Simulation summary

## CoPt2Ni (space group I4/mmm), (100) surface, 3.8 Å film
EAM (force field) results
surface energy: 2.61 J/m2

## (0 0 1)-oriented α-Cu<sub>2</sub>BaS<sub>2</sub> surface, 20.4 Å film
r2SCAN+D4 results
remark: doubtful: it includes the strain energy of another functional's geometry
surface energy: 0.83 J/m2

## (1 0 0)-oriented NpOSe surface (space group P4/nmm), 9.5 Å film
SOGGA results
remark: doubtful: it includes the strain energy of another functional's geometry
surface energy: 1.15 J/m2

## (0 1 0)-oriented VBiO<sub>4</sub> surface (space group Pbcn), 5.9 Å film
LDA results
remark: doubtful: it includes the strain energy of another functional's geometry
surface energy: 0.44 J/m2

## (11-20)-oriented Ga<sub>4</sub>BAs<sub>4</sub>Sb surface (space group R3m), 7.9 Å film
r²SCAN results
surface energy: 0.46 J/m2

## (1 1 0)-oriented AgCoY<sub>2</sub> surface (space group P4/mmm), 7.1 Å film
r²SCAN results
remark: doubtful: it includes the strain energy of another functional's geometry
surface energy: 1.20 J/m2

## (0001)-oriented IrRu<sub>2</sub>O<sub>6</sub> surface (space group P-3m1), 8.2 Å film
r²SCAN results
surface energy: 1.33 J/m2

## (0 1 0)-oriented TaTi surface (space group Cmmm), 8.0 Å film
r²SCAN results
surface energy: 1.58 J/m2

## (1 0 1)-oriented Ru<sub>2</sub>CsAs<sub>2</sub> surface (space group I4/mmm), 15.5 Å film
r²SCAN results
surface energy: 1.09 J/m2

## (11-20)-oriented Ga<sub>5</sub>P<sub>2</sub>Sb<sub>3</sub> surface (space group R3m), 4.1 Å film
r²SCAN results
surface energy: 0.44 J/m2

## (11-20)-oriented CdS surface (space group R3m), 6.2 Å film
r²SCAN results
surface energy: 0.47 J/m2

## (10-10)-oriented GaRu<sub>3</sub>Sc<sub>4</sub> surface (space group R-3m), 6.5 Å film
WC results
remark: doubtful: it includes the strain energy of another functional's geometry
surface energy: 2.15 J/m2

## (1 1 0)-oriented Cu<sub>2</sub>LiSi surface (space group Fm-3m), 4.0 Å film
PBEsol results
surface energy: 0.98 J/m2

## SrMgPd (space group Pnma), (100) surface, 11.3 Å film
PET-MAD-S 1.6 (machine-learned potential) results
surface energy: 0.90 J/m2

## (11-20)-oriented MoTi<sub>3</sub>C<sub>3</sub>N surface (space group R3m), 7.6 Å film
HSE12s results
remark: doubtful: it includes the strain energy of another functional's geometry
surface energy: 3.42 J/m2

## (1 1 0)-oriented RhLiNa<sub>2</sub>H<sub>6</sub> surface (space group Fm-3m), 10.2 Å film
PBEsol results
surface energy: 0.57 J/m2